ZrNb3N4 (space group P-6m2), neutral Zr-on-Nb antisite (site 1 of 2), 32-atom cell, from the pure elements by DFT-PBEsol → formation energy -1.0 eV
zirconium titanate (space group C2/m, #12) by rigid-ion Morse (force field) → volume 13 Å³/atom
RhMnHf₂(110) slab (space group P4/mmm, #123), 11.2 Å thick film by hybrid DFT (HSE06) (remark: doubtful: it includes the strain energy of another functional's geometry) → surface energy 1.8 J/m2
ZnAgCr₄S₈ (space group I4̄m2, #119), neutral chromium antisite on the sulfur site (next to 3 Cr and 1 Zn), cell size N_atoms = 28 by hybrid DFT (HSE06) → density of states within about 0.4 eV of the Fermi level 0.047 states/eV per atom, spin polarisation near the Fermi level 98.46 %, net spin moment of the cell 30 μB, largest spin moment on one atom 3.725 μB
InIr₂Nb₂(100) slab (space group P4/mbm, #127), 3.8 Å thick film by BEEF-vdW → surface energy 1.9 J/m2
Sr5MgIn4 (space group P4/mmm), (110) surface, 11.4 Å film by SCAN+rVV10 (remark: doubtful: it includes the strain energy of another functional's geometry) → surface energy 0.7 J/m2
Au2Ag (space group I41/amd), neutral Au vacancy (next to 6 Ag and 6 Au), 24-atom cell by SOGGA → density of states within about 0.4 eV of the Fermi level 0.325 states/eV per atom
AlCoRuTa (space group F4̄3m, #216), silicon atom occupying an aluminum lattice site, 1/8 substitution by DFT (r2SCAN) → density of states within about 0.4 eV of the Fermi level 0.349 states/eV per atom, spin polarisation near the Fermi level 97.26 %, net spin moment of the cell 9 μB, largest spin moment on one atom 1.233 μB
Al₅CuRh₆(010) slab (space group Cmmm, #65), 6.3 Å thick film by SOGGA → work function 4.9 eV
W₂Re₃Ta₂ (space group Cm, #8) by r2SCAN+SOC (remark: doubtful: it includes the strain energy of another functional's geometry) → energy of mixing from Ta2W5 and Ta2Re5 in the C2/m structure -59.36 meV/atom
ZnInLaTeSe₂ (space group Pm, #6) by DFT-PBEsol → longitudinal speed of sound in a polycrystal 2.854 km/s, transverse speed of sound in a polycrystal 1.652 km/s, elastic Debye temperature 175.2 K
B₂CS(110) slab (space group I4̄2d, #122), 7.3 Å thick film by hybrid DFT (HSE06) → computed smallest direct gap 1.705 eV
CsC (space group P31m, #157), neutral carbon self-interstitial, cell size N_atoms = 36 by r2SCANh → computed widest gap near the Fermi level 2.156 eV, computed gap between filled and empty levels 2.156 eV
Cu₆Sr₂As₅ (space group I4/mmm, #139), neutral strontium self-interstitial, vs. pure elements, 26 atoms/cell by PET-MAD-S 1.6 (machine-learned potential) → formation energy 1.4 eV
zirconium oxide (space group Pca2₁, #29), calcium atom occupying a zirconium lattice site, dopant: Ca, 12.5% by rVV10 → computed widest gap near the Fermi level 3.901 eV, computed gap between filled and empty levels 0.000 eV; vs measured: undoped ZrO2 (phase not stated): band gap 5.8 eV
ZnAl2SnN4 (space group Pm), In substituting for Sn, 1 in 4 by DFT (LDA) (remark: doubtful) → net spin moment of the cell 0.406 μB, largest spin moment on one atom 0.136 μB
GaNb₄C₂P (space group P6̄m2, #187) by OFR2 → density of states within about 0.4 eV of the Fermi level 0.386 states/eV per atom
Au₂Nb₅ (space group I4/mmm, #139), neutral niobium antisite on the gold site, cell size N_atoms = 35 by DFT (r2SCAN) → mean outward shift of the defect site's first shell of neighbours -0.004 Å, largest shift of a host atom 0.069 Å
Mn₂Ba₂As₂O (space group C2/m, #12) by DFT (r2SCAN) → largest spin moment on one atom 3.820 μB
barium aluminum sulfide(100) slab (space group P4/nbm, #125), 3.8 Å thick film by HSE06+BSE → binding energy of the lowest direct exciton 1.600 eV, energy of the lowest bright exciton 2.960 eV
NiPdCo₆ (space group P3m1, #156) by SevenNet-0 (machine-learned potential) → lowest optical phonon at the zone centre (negative if imaginary) 43.96 cm⁻¹
PdCsC₂N₂Br (space group I4/mmm, #139) by DFT (r2SCAN) → formation energy -0.4 eV/atom
Ta₂Se₉ (space group P1̄, #2), neutral selenium vacancy (site 4 of 9), cell size N_atoms = 44 by HSE12 (remark: doubtful: the cell, or its vacuum, may be too small for this result) → computed widest gap near the Fermi level 1.245 eV, computed gap between filled and empty levels 1.245 eV
Y₂Sr₂O₅ (space group C2/m, #12) by HSE06+BSE → refractive index at 589 nm with excitons 2.042